Calculated properties

According to PBEsol, a film with its surfaces parallel to the (100) planes of Ir8Mo (approximately 8 Å thick, {110} in cubic notation, with platinum replacing the outermost iridium) has a work function of 5.3 eV.
According to r2SCAN, Ag_Hg in ordered Rb0.5Na0.5HgBr3 (R-3) (1 of 8 replaced) has a M_tot per cell of 0.999 μB and a maximum local spin moment of 0.293 μB.
According to r2SCAN, AgScTe2 (P2/m) has a cell volume per atom of 29 Å3/atom.
At the r2SCAN level, the (110) surface plane of Ni5Ti3 (P4/mmm) (film thickness 10.8 Å) shows a mean nearest-neighbour distance of 2.438 Å, a slab thickness d between the centres of the outermost atoms of 8.788 Å and a minimum distance between any two atoms of 2.344 Å.
At the HSE06 level, ordered BaCuCrTe0.5S2.5 (Pm) (remark: doubtful) shows an orientationally averaged effective hole mass (harmonic average) of 0.996 m0.
At the TM level, Au6AgIn3 (P21/m) shows a density of states within about 0.4 eV of the Fermi energy of 0.301 states/eV per atom.
According to MACE-MPA-0 (machine-learned potential), ordered Zr0.6Ti0.4O (C2/m) has a cell volume per atom of 13 Å3/atom.
According to PBEsol, Rh2P2SeS (P21) has a cell volume per atom of 16 Å3/atom.
According to r2SCAN, the (10-10) surface of MgPb2Se3 (P-3m1) (3.6 Å film) has a computed bandgap of 1.2 eV.
According to HSE06, a free-standing 2D crystal of ClFeMoO4 (P4/nmm) (1 monolayer) (remark: not the ground state) has a computed bandgap of 3.1 eV.
At the HSE06 level, neutral V_I in β-Ag2CdI4 (I-42m) (periodic cell with 35 atoms) (remark: doubtful: a missing or small moment may come from starting with too little spin, or none) shows a computed max. energy gap near EF of 2.138 eV and a computed energy gap between occupied and unoccupied states of 0.000 eV.
At the PBEsol level, Si_Al in Al2BaMg5 (Immm) (1 of 16 replaced) shows a density of states within about 0.4 eV of the Fermi energy of 0.429 states/eV per atom.
At the PBEsol level, the (001) surface plane of perovskite O3ScV (film thickness 5.0 Å) (remark: doubtful: the result may have an error that comes from the set-up or the analysis) shows a maximum local spin moment of 1.424 μB.
According to SevenNet-0 (machine-learned potential), BaCa2Fe2O9Ru (P3m1) has a cell volume per atom of 13 Å3/atom.
At the LDA level, H_O (6-fold site) in Ba3Nb2O9Sr (P-3m1) (1 of 18 replaced) (remark: doubtful) shows a M_tot per cell of 0.315 μB and a maximum local spin moment of 0.088 μB.
At the HSE06 level, the (110) surface plane of NbRu4Ti3 (P4/mmm) (film thickness 4.3 Å) (remark: doubtful) shows a density of states within about 0.2 eV of the Fermi energy of 0.499 states/eV per atom.